{"compound": "NbMoN", "space_group": "P4/nmm", "method": "DFT (PBEsol)", "C33 [GPa]": 552.4, "C44 [GPa]": 136.1, "polarization-averaged intraband plasma energy [eV]": 5.673, "in-plane Drude plasma frequency [eV]": 6.697, "bulk resistivity × MFP, directional mean [10⁻¹⁶ Ω m²]": 11.80, "ρλ figure of merit for basal-plane transport [10⁻¹⁶ Ω m²]": 8.600}